## Y diffusion along the (10-12)[1-210] symmetric tilt grain boundary in hcp Ru
r2SCAN results
remark: this method missed its lab check
migration barrier of the pair of substitutional Y and a vacancy on Ru sites (along [1-210]): 2.61 eV
migration barrier of the pair of substitutional Y and a vacancy on Ru sites (along [10-1-1]): 3.92 eV